* Au₄H₄S₃Se (Cm, no. 8), under biaxial strain of -2.4% in the (100) plane: r²SCAN+D3(BJ)-ATM calculated minimum direct band gap 1.618 eV
* AuCl₃CsK₃ (Pm-3m, no. 221), under biaxial strain of -3% in the (111) plane: HISS+SOC calculated band gap Eg 4.38 eV
* HfIr₄TiZn₂ (P4/mmm, no. 123): PBEsol (remark: doubtful) bulk resistivity at room temperature 12.4 μΩ-cm
* ordered Mg₀.₅Hg₀.₅S (Cm, no. 8): MACE-MPA-0 (machine-learned potential) bulk modulus 52 GPa